[DFT-PBEsol] W2ZnCdO8 (P2) (remark: doubtful): average electron effective mass = 1.90 m_0
[DFT-r2SCAN] Ti3Sr2BaO9 (P-3m1): average electron effective mass = 0.61 m_0
[r2SCAN+D3(BJ)] SnGeSiN4 (P21/m): average electron effective mass = 0.29 m_0
[DFT-r2SCAN] BaSrZrO4 (Cmcm) (remark: doubtful): average electron effective mass = 0.55 m_0